Cr_Si at the Si core of the 90° Shockley partial dislocation in carborundum (F-43m) (Burgers vector 1/6⟨112⟩, line along ⟨110⟩, glide plane (111), core structure: glide set, with the double-period reconstruction, one defect per 12.3 Å of line) was studied in r²SCAN (remark: this method missed its lab check in Si), where its binding energy to the dislocation (positive if they attract, Fermi level 0.52 eV above the valence band) equals 1.26 eV and its binding energy to the dislocation (positive if they attract, Fermi level 1.72 eV above the valence band) equals 0.76 eV.

Substitutional O on the As site at the Ga-core undissociated 60° dislocation in gallium monoarsenide (F-43m) (Burgers vector 1/2⟨110⟩, line along ⟨110⟩, glide plane (111), core structure: glide set, with a 5/7 ring and a single period, one defect per 16.0 Å of line) was studied in HSE06 on r2SCAN geometries (remark: the same calculation in r2SCAN missed its lab check in Si; includes the potential of a charged line, which depends on the cell), where its binding energy to the dislocation (positive if they attract, Fermi level at mid-gap, charge -1 at the core and +1 in the bulk) equals 1.51 eV, its binding energy to the dislocation (positive if they attract, charge +1) equals 1.01 eV and its binding energy to the dislocation (positive if they attract, charge -1) equals 2.10 eV.